DFT results

crystal & symmetry & functional & remark & result & observed \\
\hline
Ga$_{2}$GeO$_{5}$ & No. 58 & Boltzmann equation in r2SCAN & - & off-diagonal fraction κ$_{OD}$/κ$_{L}$ at room temperature (BTE, r2SCAN) 18.95 %; r2SCAN Boltzmann-transport lattice thermal conductivity anisotropy (highest/lowest direction) at room temperature 1.38; smallest principal value of the lattice thermal conductivity tensor at room temperature from the Boltzmann transport equation with r²SCAN 2.52 W/mK; mean relative phonon linewidth at room temperature (r2SCAN) 3.3 %; Tr(κ$_{L}$)/3 (r2SCAN, T = 300 K) 3.11 W/mK & - \\
orthorhombic CaTiO3 & Pnma & Boltzmann equation in r2SCAN & - & off-diagonal fraction κ$_{OD}$/κ$_{L}$ at room temperature (BTE, r2SCAN) 41.12 %; r2SCAN Boltzmann-transport lattice thermal conductivity anisotropy (highest/lowest direction) at room temperature 1.12; smallest principal value of the lattice thermal conductivity tensor at room temperature from the Boltzmann transport equation with r²SCAN 3.03 W/mK; mean relative phonon linewidth at room temperature (BTE, r2SCAN) 6.28 %; Tr(κ$_{L}$)/3 (r2SCAN, T = 300 K) 3.19 W/mK & thermal conductivity = 4.7 W/(m K) (ceramic, 298 K, 2.2% porosity) \\
CuBeGaSe$_{3}$ & No. 8 & Boltzmann equation in r2SCAN+rVV10 & - & off-diagonal fraction κ$_{OD}$/κ$_{L}$ at room temperature (BTE, r2SCAN) 0.54 %; r2SCAN Boltzmann-transport lattice thermal conductivity anisotropy (highest/lowest direction) at room temperature 1.29; smallest principal value of the lattice thermal conductivity tensor at room temperature from the Boltzmann transport equation with r²SCAN 10.14 W/mK; mean relative phonon linewidth at room temperature (BTE, r2SCAN) 1.12 %; direction-averaged lattice contribution to the thermal conductivity at room temperature from Boltzmann transport theory at the r2SCAN level 11.59 W/mK & - \\
coesite (silicon dioxide) & No. 15 & Boltzmann equation in r2SCAN & - & off-diagonal fraction κ$_{OD}$/κ$_{L}$ at room temperature (BTE, r2SCAN) 7.00 %; r2SCAN Boltzmann-transport lattice thermal conductivity anisotropy (highest/lowest direction) at room temperature 1.67; smallest principal value of the lattice thermal conductivity tensor at room temperature from the Boltzmann transport equation with r²SCAN 6.96 W/mK; mean relative phonon linewidth at room temperature (r2SCAN) 1.2 %; Tr(κ$_{L}$)/3 (r2SCAN, T = 300 K) 9.04 W/mK & SiO2 (amorphous, vitreous silica): thermal conductivity = 1.4 W/(m K) (298 K) \\
Ca$_{2}$P$_{2}$Se$_{6}$ & No. 14 & Boltzmann equation in r2SCAN & - & off-diagonal fraction κ$_{OD}$/κ$_{L}$ at room temperature (BTE, r2SCAN) 18.44 %; r2SCAN Boltzmann-transport lattice thermal conductivity anisotropy (highest/lowest direction) at room temperature 1.27; smallest principal value of the lattice thermal conductivity tensor at room temperature from the Boltzmann transport equation with r²SCAN 0.78 W/mK; mean relative phonon linewidth at room temperature (BTE, r2SCAN) 3.08 %; direction-averaged lattice contribution to the thermal conductivity at room temperature from Boltzmann transport theory at the r2SCAN level 0.92 W/mK; r2SCAN orientationally averaged lattice thermal conductivity κ$_{lat}$ for 20 nm grains at room temperature 0.555 W/mK & - \\
AgCuCdSiSe$_{4}$ & No. 82 & Boltzmann equation in r2SCAN & - & off-diagonal fraction κ$_{OD}$/κ$_{L}$ at room temperature (BTE, r2SCAN) 9.58 %; r2SCAN Boltzmann-transport lattice thermal conductivity anisotropy (highest/lowest direction) at room temperature 1.24; smallest principal value of the lattice thermal conductivity tensor at room temperature from the Boltzmann transport equation with r²SCAN 1.01 W/mK; mean relative phonon linewidth at room temperature (BTE, r2SCAN) 4.28 %; Tr(κ$_{L}$)/3 (r2SCAN, T = 300 K) 1.17 W/mK & - \\
chalcopyrite MgSiP2 & I-42d & Boltzmann equation in r2SCAN & - & off-diagonal fraction κ$_{OD}$/κ$_{L}$ at room temperature (BTE, r2SCAN) 0.85 %; r2SCAN Boltzmann-transport lattice thermal conductivity anisotropy (highest/lowest direction) at room temperature 1.02; smallest principal value of the lattice thermal conductivity tensor at room temperature from the Boltzmann transport equation with r²SCAN 26.11 W/mK; mean relative phonon linewidth at room temperature (BTE, r2SCAN) 0.58 %; direction-averaged lattice contribution to the thermal conductivity at room temperature from Boltzmann transport theory at the r2SCAN level 26.50 W/mK & - \\
Ca$_{4}$Ti$_{3}$O$_{10}$ & No. 61 & Boltzmann equation in r2SCAN & - & off-diagonal fraction κ$_{OD}$/κ$_{L}$ at room temperature (BTE, r2SCAN) 53.21 %; mean relative phonon linewidth at room temperature (r2SCAN) 4.7 % & - \\
Ca$_{2}$Zr$_{7}$O$_{16}$ & No. 148 & Boltzmann equation in r2SCAN & - & off-diagonal fraction κ$_{OD}$/κ$_{L}$ at room temperature (BTE, r2SCAN) 16.50 %; r2SCAN Boltzmann-transport lattice thermal conductivity anisotropy (highest/lowest direction) at room temperature 1.04; lattice thermal conductivity along the least conductive direction at room temperature (r2SCAN) 4.54 W/mK; mean relative phonon linewidth at room temperature (BTE, r2SCAN) 2.80 %; direction-averaged lattice contribution to the thermal conductivity at room temperature from Boltzmann transport theory at the r2SCAN level 4.66 W/mK & - \\
Ga$_{4}$As$_{2}$O$_{9}$ & No. 55 & Boltzmann equation in r2SCAN & - & off-diagonal fraction κ$_{OD}$/κ$_{L}$ at room temperature (BTE, r2SCAN) 10.14 %; r2SCAN Boltzmann-transport lattice thermal conductivity anisotropy (highest/lowest direction) at room temperature 1.43; lattice thermal conductivity along the least conductive direction at room temperature (r2SCAN) 4.28 W/mK; mean relative phonon linewidth at room temperature (BTE, r2SCAN) 3.92 %; direction-averaged lattice contribution to the thermal conductivity at room temperature from Boltzmann transport theory at the r2SCAN level 5.05 W/mK & - \\
lead diselenide & No. 227 & Boltzmann equation in r2SCAN & - & off-diagonal fraction κ$_{OD}$/κ$_{L}$ at room temperature (BTE, r2SCAN) 17.29 %; mean relative phonon linewidth at room temperature (BTE, r2SCAN) 4.93 % & - \\
SrZnSnSe$_{4}$ & No. 40 & Boltzmann equation in r2SCAN & - & off-diagonal fraction κ$_{OD}$/κ$_{L}$ at room temperature (BTE, r2SCAN) 8.15 %; r2SCAN Boltzmann-transport lattice thermal conductivity anisotropy (highest/lowest direction) at room temperature 1.57; smallest principal value of the lattice thermal conductivity tensor at room temperature from the Boltzmann transport equation with r²SCAN 1.14 W/mK; mean relative phonon linewidth at room temperature (BTE, r2SCAN) 2.29 %; Tr(κ$_{L}$)/3 (r2SCAN, T = 300 K) 1.44 W/mK & - \\
SrMg2(AsO4)2 & R-3 & Boltzmann equation in r2SCAN & - & off-diagonal fraction κ$_{OD}$/κ$_{L}$ at room temperature (BTE, r2SCAN) 27.92 %; r2SCAN Boltzmann-transport lattice thermal conductivity anisotropy (highest/lowest direction) at room temperature 1.92; smallest principal value of the lattice thermal conductivity tensor at room temperature from the Boltzmann transport equation with r²SCAN 1.05 W/mK; mean relative phonon linewidth at room temperature (BTE, r2SCAN) 5.30 %; Tr(κ$_{L}$)/3 (r2SCAN, T = 300 K) 1.69 W/mK & - \\
AgZn$_{2}$GaSe$_{4}$ & No. 121 & Boltzmann equation in r2SCAN & - & off-diagonal fraction κ$_{OD}$/κ$_{L}$ at room temperature (BTE, r2SCAN) 3.80 %; r2SCAN Boltzmann-transport lattice thermal conductivity anisotropy (highest/lowest direction) at room temperature 1.05; smallest principal value of the lattice thermal conductivity tensor at room temperature from the Boltzmann transport equation with r²SCAN 3.09 W/mK; mean relative phonon linewidth at room temperature (BTE, r2SCAN) 2.13 %; direction-averaged lattice contribution to the thermal conductivity at room temperature from Boltzmann transport theory at the r2SCAN level 3.18 W/mK; r2SCAN orientationally averaged lattice thermal conductivity κ$_{lat}$ for 20 nm grains at room temperature 1.17 W/mK & - \\
chalcopyrite BeSnAs2 & I-42d & Boltzmann equation in r2SCAN+rVV10 & - & off-diagonal fraction κ$_{OD}$/κ$_{L}$ at room temperature (BTE, r2SCAN) 0.46 %; ratio of the largest to the smallest principal lattice thermal conductivity at room temperature in r2SCAN with van der Waals interactions 1.14; minimum over directions of the lattice thermal conductivity (LTC) at room temperature using r²SCAN with a dispersion correction 23.02 W/mK; r2SCAN+vdW average phonon linewidth-to-frequency ratio at room temperature 0.3 %; direction-averaged lattice contribution to the thermal conductivity at room temperature from Boltzmann transport theory at the r2SCAN level 25.23 W/mK & - \\
trilithium arsenide & No. 194 & Boltzmann equation in r2SCAN+rVV10 & relaxed again to a volume 10% larger than its try's & off-diagonal fraction κ$_{OD}$/κ$_{L}$ at room temperature (BTE, r2SCAN) 10.09 %; r2SCAN Boltzmann-transport lattice thermal conductivity anisotropy (highest/lowest direction) at room temperature 1.03; smallest principal value of the lattice thermal conductivity tensor at room temperature from the Boltzmann transport equation with r²SCAN 3.44 W/mK; mean relative phonon linewidth at room temperature (BTE, r2SCAN) 6.21 %; direction-averaged lattice contribution to the thermal conductivity at room temperature from Boltzmann transport theory at the r2SCAN level 3.50 W/mK & - \\
Mg2AgAlPo4 & I-42m & Boltzmann equation in r2SCAN & - & off-diagonal fraction κ$_{OD}$/κ$_{L}$ at room temperature (BTE, r2SCAN) 4.00 %; r2SCAN Boltzmann-transport lattice thermal conductivity anisotropy (highest/lowest direction) at room temperature 1.08; smallest principal value of the lattice thermal conductivity tensor at room temperature from the Boltzmann transport equation with r²SCAN 1.37 W/mK; mean relative phonon linewidth at room temperature (BTE, r2SCAN) 2.50 %; Tr(κ$_{L}$)/3 (r2SCAN, T = 300 K) 1.45 W/mK & - \\
B3 magnesium sulphide & - & Boltzmann equation in r2SCAN & - & off-diagonal fraction κ$_{OD}$/κ$_{L}$ at room temperature (BTE, r2SCAN) 0.45 %; r2SCAN Boltzmann-transport lattice thermal conductivity anisotropy (highest/lowest direction) at room temperature 1.00; smallest principal value of the lattice thermal conductivity tensor at room temperature from the Boltzmann transport equation with r²SCAN 43.36 W/mK; mean relative phonon linewidth at room temperature (BTE, r2SCAN) 0.63 %; Tr(κ$_{L}$)/3 (r2SCAN, T = 300 K) 43.4 W/mK & - \\
chalcopyrite MgSnAs2 & I-42d & Boltzmann equation in r2SCAN+rVV10 & - & off-diagonal fraction κ$_{OD}$/κ$_{L}$ at room temperature (BTE, r2SCAN) 0.94 %; r2SCAN Boltzmann-transport lattice thermal conductivity anisotropy (highest/lowest direction) at room temperature 1.04; smallest principal value of the lattice thermal conductivity tensor at room temperature from the Boltzmann transport equation with r²SCAN 12.81 W/mK; mean relative phonon linewidth at room temperature (BTE, r2SCAN) 0.77 %; direction-averaged lattice contribution to the thermal conductivity at room temperature from Boltzmann transport theory at the r2SCAN level 12.99 W/mK & - \\
Zn4TeSe3 & P-43m & Boltzmann equation in r2SCAN+rVV10 & - & off-diagonal fraction κ$_{OD}$/κ$_{L}$ at room temperature (BTE, r2SCAN) 2.00 %; r2SCAN Boltzmann-transport lattice thermal conductivity anisotropy (highest/lowest direction) at room temperature 1.00; smallest principal value of the lattice thermal conductivity tensor at room temperature from the Boltzmann transport equation with r²SCAN 13.95 W/mK; mean relative phonon linewidth at room temperature (BTE, r2SCAN) 1.10 %; direction-averaged lattice contribution to the thermal conductivity at room temperature from Boltzmann transport theory at the r2SCAN level 13.95 W/mK; average κ$_{lat}$ (r2SCAN+vdW, 300 K, grain size 20 nm) 3.18 W/mK & - \\
X2-lutetium orthosilicate & No. 15 & Boltzmann equation in r2SCAN & - & off-diagonal fraction κ$_{OD}$/κ$_{L}$ at room temperature (BTE, r2SCAN) 11.03 %; r2SCAN Boltzmann-transport lattice thermal conductivity anisotropy (highest/lowest direction) at room temperature 1.15; lattice thermal conductivity along the least conductive direction at room temperature (r2SCAN) 3.20 W/mK; mean relative phonon linewidth at room temperature (BTE, r2SCAN) 1.83 %; direction-averaged lattice contribution to the thermal conductivity at room temperature from Boltzmann transport theory at the r2SCAN level 3.51 W/mK & thermal conductivity = 5.3 W/(m K) (monoclinic C, single crystal) \\
SrInIO$_{6}$ & No. 163 & Boltzmann equation in r2SCAN & - & off-diagonal fraction κ$_{OD}$/κ$_{L}$ at room temperature (BTE, r2SCAN) 3.85 %; r2SCAN Boltzmann-transport lattice thermal conductivity anisotropy (highest/lowest direction) at room temperature 1.86; smallest principal value of the lattice thermal conductivity tensor at room temperature from the Boltzmann transport equation with r²SCAN 3.26 W/mK; mean relative phonon linewidth at room temperature (BTE, r2SCAN) 1.57 %; Tr(κ$_{L}$)/3 (r2SCAN, T = 300 K) 5.1 W/mK & - \\
AlGeO$_{3}$ & No. 162 & Boltzmann equation in r2SCAN & - & off-diagonal fraction κ$_{OD}$/κ$_{L}$ at room temperature (BTE, r2SCAN) 1.26 %; r2SCAN Boltzmann-transport lattice thermal conductivity anisotropy (highest/lowest direction) at room temperature 1.53; smallest principal value of the lattice thermal conductivity tensor at room temperature from the Boltzmann transport equation with r²SCAN 33.17 W/mK; mean relative phonon linewidth at room temperature (r2SCAN) 0.6 %; direction-averaged lattice contribution to the thermal conductivity at room temperature from Boltzmann transport theory at the r2SCAN level 44.82 W/mK & - \\
Zn3Al2Se6 & R3 & Boltzmann equation in r2SCAN & - & off-diagonal fraction κ$_{OD}$/κ$_{L}$ at room temperature (BTE, r2SCAN) 1.48 %; r2SCAN Boltzmann-transport lattice thermal conductivity anisotropy (highest/lowest direction) at room temperature 1.09; smallest principal value of the lattice thermal conductivity tensor at room temperature from the Boltzmann transport equation with r²SCAN 6.43 W/mK; mean relative phonon linewidth at room temperature (BTE, r2SCAN) 1.23 %; direction-averaged lattice contribution to the thermal conductivity at room temperature from Boltzmann transport theory at the r2SCAN level 6.63 W/mK & - \\
Cu2ZnSiS4 & Pmn21 & Boltzmann equation in r2SCAN & - & off-diagonal fraction κ$_{OD}$/κ$_{L}$ at room temperature (BTE, r2SCAN) 2.09 %; r2SCAN Boltzmann-transport lattice thermal conductivity anisotropy (highest/lowest direction) at room temperature 1.30; smallest principal value of the lattice thermal conductivity tensor at room temperature from the Boltzmann transport equation with r²SCAN 6.57 W/mK; mean relative phonon linewidth at room temperature (BTE, r2SCAN) 2.32 %; Tr(κ$_{L}$)/3 (r2SCAN, T = 300 K) 7.64 W/mK & - \\
Cd$_{3}$TeS$_{2}$ & No. 9 & Boltzmann equation in r2SCAN & - & off-diagonal fraction κ$_{OD}$/κ$_{L}$ at room temperature (BTE, r2SCAN) 2.60 %; maximum-to-minimum directional phonon thermal conductivity ratio at room temperature from the r²SCAN functional 1.21; lattice thermal conductivity along the least conductive direction at room temperature (r2SCAN) 3.75 W/mK; mean relative phonon linewidth at room temperature (r2SCAN) 1.4 %; direction-averaged lattice contribution to the thermal conductivity at room temperature from Boltzmann transport theory at the r2SCAN level 4.19 W/mK & - \\
Cd$_{2}$Sn$_{2}$AsP$_{3}$ & No. 5 & Boltzmann equation in r2SCAN & - & off-diagonal fraction κ$_{OD}$/κ$_{L}$ at room temperature (BTE, r2SCAN) 0.42 %; r2SCAN Boltzmann-transport lattice thermal conductivity anisotropy (highest/lowest direction) at room temperature 1.15; smallest principal value of the lattice thermal conductivity tensor at room temperature from the Boltzmann transport equation with r²SCAN 11.35 W/mK; mean relative phonon linewidth at room temperature (BTE, r2SCAN) 0.89 %; direction-averaged lattice contribution to the thermal conductivity at room temperature from Boltzmann transport theory at the r2SCAN level 12.29 W/mK & - \\
Ag$_{2}$MgSiTeS$_{3}$ & No. 8 & Boltzmann equation in r2SCAN & - & off-diagonal fraction κ$_{OD}$/κ$_{L}$ at room temperature (BTE, r2SCAN) 19.11 %; r2SCAN Boltzmann-transport lattice thermal conductivity anisotropy (highest/lowest direction) at room temperature 2.13; smallest principal value of the lattice thermal conductivity tensor at room temperature from the Boltzmann transport equation with r²SCAN 0.53 W/mK; mean relative phonon linewidth at room temperature (r2SCAN) 5.8 %; direction-averaged lattice contribution to the thermal conductivity at room temperature from Boltzmann transport theory at the r2SCAN level 0.76 W/mK & - \\
4H-tin(IV) selenide & - & Boltzmann equation in r2SCAN+rVV10 & - & off-diagonal fraction κ$_{OD}$/κ$_{L}$ at room temperature (BTE, r2SCAN) 1.18 %; r2SCAN Boltzmann-transport lattice thermal conductivity anisotropy (highest/lowest direction) at room temperature 6.61; smallest principal value of the lattice thermal conductivity tensor at room temperature from the Boltzmann transport equation with r²SCAN 1.48 W/mK; mean relative phonon linewidth at room temperature (BTE, r2SCAN) 1.47 %; mean phonon thermal conductivity κ$_{ph}$ at room temperature from r2SCAN (van der Waals interactions included for layered and chain compounds) 7.02 W/mK & - \\
MgCdTeSe & No. 160 & Boltzmann equation in r2SCAN+rVV10 & - & off-diagonal fraction κ$_{OD}$/κ$_{L}$ at room temperature (BTE, r2SCAN) 0.84 %; r2SCAN Boltzmann-transport lattice thermal conductivity anisotropy (highest/lowest direction) at room temperature 1.27; smallest principal value of the lattice thermal conductivity tensor at room temperature from the Boltzmann transport equation with r²SCAN 5.54 W/mK; mean relative phonon linewidth at room temperature (BTE, r2SCAN) 1.48 %; direction-averaged lattice contribution to the thermal conductivity at room temperature from Boltzmann transport theory at the r2SCAN level 6.54 W/mK; average κ$_{lat}$ (r2SCAN+vdW, 300 K, grain size 20 nm) 2.06 W/mK & - \\
CaO3 & Aea2 & Boltzmann equation in r2SCAN & - & off-diagonal fraction κ$_{OD}$/κ$_{L}$ at room temperature (BTE, r2SCAN) 13.38 %; r2SCAN Boltzmann-transport lattice thermal conductivity anisotropy (highest/lowest direction) at room temperature 1.14; smallest principal value of the lattice thermal conductivity tensor at room temperature from the Boltzmann transport equation with r²SCAN 2.76 W/mK; mean relative phonon linewidth at room temperature (BTE, r2SCAN) 5.71 %; Tr(κ$_{L}$)/3 (r2SCAN, T = 300 K) 3 W/mK & - \\
calcium metavanadate & No. 12 & Boltzmann equation in r2SCAN & - & off-diagonal fraction κ$_{OD}$/κ$_{L}$ at room temperature (BTE, r2SCAN) 10.81 %; r2SCAN Boltzmann-transport lattice thermal conductivity anisotropy (highest/lowest direction) at room temperature 3.68; smallest principal value of the lattice thermal conductivity tensor at room temperature from the Boltzmann transport equation with r²SCAN 1.87 W/mK; mean relative phonon linewidth at room temperature (r2SCAN) 3.8 %; Tr(κ$_{L}$)/3 (r2SCAN, T = 300 K) 4.06 W/mK & - \\